{"formula": "orthorhombic La3CBi", "sg": "Pnma", "case": "(001) slab", "xc": "r²SCAN", "surface energy [J/m²]": 0.7}
{"formula": "orthorhombic TiFeSi2", "sg": "Pbam", "case": "(121) slab", "xc": "r²SCAN", "surface energy [J/m²]": 2.1}
{"formula": "Hf3Ge2Nb2N4", "sg": "P-6m2", "case": "(0001) surface", "xc": "r²SCAN", "surface energy [J/m²]": 1.1}
{"formula": "orthorhombic TaAlSi", "sg": "Fdd2", "case": "(010) slab", "xc": "r²SCAN", "surface energy [J/m²]": 2.2}
{"formula": "orthorhombic Sc2ZrMoN4", "sg": "Pmmn", "case": "(101) slab", "xc": "r²SCAN", "surface energy [J/m²]": 2.2}
{"formula": "rhombohedral Ca2MgMoO6", "sg": "R3", "case": "(01-15) slab", "xc": "r²SCAN", "surface energy [J/m²]": 1.3}
{"formula": "rhombohedral ZnMnTe2", "sg": "R3m", "case": "(01-18) slab", "xc": "r²SCAN+rVV10", "surface energy [J/m²]": 0.5}
{"formula": "rhombohedral BaCu2Ga", "sg": "R-3m", "case": "(10-14) slab", "xc": "PBEsol", "surface energy [J/m²]": 0.8}
{"formula": "monoclinic Ca2AlTaO6", "sg": "P21/c", "case": "(110) slab", "xc": "r²SCAN", "surface energy [J/m²]": 1.5}
{"formula": "skutterudite Sn3Ir2Te3", "sg": "R-3", "case": "(3-1-24) slab", "xc": "r²SCAN+rVV10", "surface energy [J/m²]": 1.2}
{"formula": "tetragonal WSiO5", "sg": "P4/n", "case": "(001) slab", "xc": "r²SCAN+U+rVV10", "surface energy [J/m²]": 0.5}
{"formula": "rhombohedral Ti6Ru7Be", "sg": "R-3", "case": "(07-72) slab", "xc": "r²SCAN", "surface energy [J/m²]": 2.9}
{"formula": "MgPt2Sn3", "sg": "Pn-3m", "case": "(110) surface", "xc": "r²SCAN", "surface energy [J/m²]": 1.0}
{"formula": "Li3Ru2IrAl6", "sg": "P-3m1", "case": "(10-14) surface", "xc": "r²SCAN", "surface energy [J/m²]": 1.5}
{"formula": "Sc5Zr2Ta3Os10", "sg": "I4/mmm", "case": "(105) surface", "xc": "r²SCAN", "surface energy [J/m²]": 3.0}
{"formula": "tetragonal TiNbAl", "sg": "I4mm", "case": "(110) slab", "xc": "PBEsol", "surface energy [J/m²]": 2.0}
{"formula": "triclinic Mg3Hf5O13", "sg": "P1", "case": "(100) slab", "xc": "r²SCAN", "surface energy [J/m²]": 1.6}
{"formula": "monoclinic Tl3ScIn2Se6", "sg": "C2/m", "case": "(001) slab", "xc": "r²SCAN+rVV10", "surface energy [J/m²]": 0.3}
{"formula": "orthorhombic LuZr2Pt3Sn2Bi", "sg": "Imm2", "case": "(001) slab", "xc": "r²SCAN", "remark": "may be polar", "surface energy [J/m²]": 1.7}
{"formula": "tetragonal Ba2InBi2F", "sg": "P42/mcm", "case": "(211) slab", "xc": "r²SCAN+rVV10", "surface energy [J/m²]": 0.6}
{"formula": "tetragonal Ba3HfSn2O9", "sg": "P4/mmm", "case": "(201) slab", "xc": "r²SCAN", "surface energy [J/m²]": 1.3}
{"formula": "α-SrHfSe3", "case": "(010) slab", "xc": "r²SCAN+rVV10", "surface energy [J/m²]": 0.7}
{"formula": "alumotantite (AlTaO4)", "case": "(111) slab", "xc": "r²SCAN", "surface energy [J/m²]": 1.5}
{"formula": "monoclinic ordered W1.5Mo0.5N3", "sg": "P21", "case": "(012) slab", "xc": "r²SCAN", "surface energy [J/m²]": 2.2}
{"formula": "monoclinic Cs2ThCl4F2", "sg": "C2/m", "case": "(001) slab", "xc": "r²SCAN+rVV10", "surface energy [J/m²]": 0.2}
{"formula": "Li4MgCdAs2Te", "sg": "P3m1", "case": "(0001) surface", "xc": "r²SCAN+rVV10", "surface energy [J/m²]": 0.4}
{"formula": "rhombohedral Hf3N2", "sg": "R3m", "case": "(10-11) slab", "xc": "r²SCAN", "surface energy [J/m²]": 2.1}
{"formula": "tetragonal Ta2NiRh2Ir3", "sg": "P-4m2", "case": "(113) slab, spin-unpolarized", "xc": "r²SCAN", "surface energy [J/m²]": 3.0}
{"formula": "tetragonal ScRu2Ga", "sg": "P4/mmm", "case": "(112) slab", "xc": "r²SCAN", "surface energy [J/m²]": 2.0}
{"formula": "hexagonal Re7MnB16", "sg": "P-6m2", "case": "(11-20) slab", "xc": "r²SCAN", "surface energy [J/m²]": 3.8}
{"formula": "monoclinic Ti6N5", "sg": "C2/m", "case": "(131) slab", "xc": "PBEsol", "surface energy [J/m²]": 1.7}
{"formula": "monoclinic CaAs2", "sg": "P21/m", "case": "(001) slab", "xc": "r²SCAN+rVV10", "surface energy [J/m²]": 0.7}